Calculated properties

PBE predicts that Ba2SrTi3O9 [P4mm] has a cell parameter a of 3.971 angstrom and a unit-cell edge length c of 12.43 angstrom.
PBEsol gives the point defect S_As (site 3 of 7) in monoclinic In3GaAl3As7 [Cm] (substituted fraction x = 1/21) a cell parameter a of 7.176 angstrom, a unit cell dimension b of 4.155 angstrom, a unit-cell edge length c of 23.70 angstrom, an average of the 4 shortest interatomic distances from the doping site of 2.507 angstrom and a ΔV/V (per-atom volumes) of 0.177 %.